Formula & Case & Functional & Remark & Cl-Si-H angle [degrees] \\
\hline
gaseous SiHMe2Cl⁻ & doublet, anion of: chlorodimethylsilane & ωB97X-D3(BJ) & the ion is at best metastable & 158 \\